Computed values

| Compound | Space group | System | Method | Remark | Result |
|---|---|---|---|---|---|
| In4P2AsSb | P3m1 | - | r²SCAN | - | enthalpy of formation -0.30 eV per atom |
| Ga2S2Te | Cc | -3% axial strain in the [100] direction | HSE06 | doubtful: two programs disagree under PBEsol | nearest-neighbor distance averaged over all atoms 2.316 Å; minimum distance from S to its nearest neighbors 2.212 Å; first-shell S bond distance (max.) 2.352 Å |